First-principles data

When a (10-11) slab of BaMg2Ag2Ga2 intermetallic (R-3m) (11.6 Å film) is calculated with optPBE-vdW (remark: doubtful), the DOS near EF (about ±0.2 eV) is 0.461 states/eV per atom. We ran MACE-MPA-0 (machine-learned potential) on ZrTi3Nb3 (P21/m) and found that its formation energy is 0.06 eV atom⁻¹. We ran r2SCAN meta-GGA on Va_Ga^{0} (site 3 of 3) in In3Ga3As4Sb2 (Pm) (24-atom cell, from the pure elements) and found that its defect formation enthalpy ΔHf is 2.24 eV. When Ti_V in Zr2V3Cr intermetallic (R-3m) (1 in 12) is calculated with mBEEF (remark: doubtful: it includes the strain energy of another functional's geometry), the energy of substitution is 0.27 eV. When the (10-10) surface of Pt3GeBi5 (P31m) (22.7 Å film) is calculated with DFT (PBEsol), the surface formation energy is 0.74 J/m^2. We ran r2SCAN meta-GGA on Co6Ga4SnGe3 (cobalt gallium tin germanide) (C2) and found that its DOS near EF (about ±0.4 eV) is 0.554 states/eV per atom and its mixing enthalpy with respect to Immm Co3Ga2Ge2 and Immm Co3Ga2Sn2 is 19.43 meV/atom. When Al4N3P (P3m1) is calculated with r2SCAN meta-GGA, the DOS near EF (about ±0.4 eV) is 0.037 states/eV per atom. When Cl_S (site 2 of 2) in Y4AgSeS2 (P2/m) (1 in 8) is calculated with r2SCAN meta-GGA, the energy of substitution is 1.72 eV. We ran optB88-vdW on Ca2Pt3PdZn4 intermetallic (C222) and found that its DOS near EF (about ±0.4 eV) is 0.299 states/eV per atom. When a (001) surface slab of Co3PtNi2 intermetallic (about 10 Å thick, with Ru for the outermost Co) is calculated with PBEsol+DMFT, the largest screened d-shell local moment in the paramagnetic phase is 1.061 μB, the instantaneous d-shell moment (maximum over sites) is 1.740 μB and the QP mass enhancement is 2.262. When KVH2Cl2 (P4/mmm) is calculated with N12, the net spin moment is 0.33 μ_B/atom. When Ga_Sn in RhSn2 intermetallic (I4/mcm) (1 in 16) is calculated with r2SCAN meta-GGA, the energy of substitution is -0.01 eV. We ran MACE-MPA-0 (machine-learned potential) on Ta4CoAl intermetallic (P4/mcc) and found that its volume is 16.7 Å³/atom. When a (110) slab of HfNiGe (hafnium nickel germanide) (F-43m) (12.3 Å film) is calculated with HSE06 hybrid DFT, the ionization potential is 4.19 eV. When TaMn4Rh (F-43m) is calculated with DFT (PBEsol) (remark: doubtful: the average over energy may be far from the value at the Fermi level itself, and can even change the other way), the DOS near EF (about ±0.4 eV) is 1.304 states/eV per atom. When Va_Mg^{0} (next to 2 Cu, 1 Ir, 5 La and 4 Mg) in Mg4La2IrCu intermetallic (Amm2) (24-atom cell) is calculated with HSE06 hybrid DFT, the DOS near EF (about ±0.4 eV) is 0.513 states/eV per atom.